We ran transition-state theory on rev-vdW-DF2//r2SCAN+rVV10 (no better than guessing on published processes) on the initial uptake of MoCl5 after the inhibitor 3-hexyne (100 Pa; a layer with a one-molecule gap in each cell wherever it stays) on clean ruthenium (0001) versus OH-terminated amorphous SiO2 (4.1 OH/nm²) (gas-phase precursor at a pressure of 10 Pa) (remark: this method missed its lab check on sticking probabilities; first steps on ideal surfaces, not a film's selectivity; one patch of a glass that a learned potential made; the slab has a lower form; this approach missed its lab check on selectivity; uptake on Ru(0001) may be too high; uptake on SiO2 may be too low) and found that its log10 of the uptake rate ratio of Ru(0001) to SiO2 at 250 °C is 2.0, its log10 of the uptake rate ratio of Ru(0001) to SiO2 at 400 °C is 2.5 and its log10 of the uptake rate ratio of Ru(0001) to SiO2 at 550 °C is 2.8.